Simulation summary

- rock-salt titanium(III) nitride (space group Fm-3m), under biaxial strain of +3% in the (110) plane, other dimensions fixed: PET-OMAD-S (machine-learned potential) (remark: without LO-TO splitting) highest-frequency Γ mode without LO–TO splitting 494 cm⁻¹
- B-ditantalum pentoxide (space group C2/c): r²SCAN shortest center-to-vertex distance in the O coordination polyhedron 1.843 angstrom, longest O bond length in the first coordination shell 2.154 angstrom
- WSSe (space group P-6m2), biaxially strained by +2.4% in the (0001) plane: PBE+D3(BJ) total energy per atom referenced to zero strain 16.36 meV atom⁻¹, mean biaxial stress (tension positive) 5.768 GPa
- Sn2Au3Ni3 (space group Pm): WC near-Fermi-level density of states (DOS, window half-width ≈ 0.2 eV) 0.480 states/eV per atom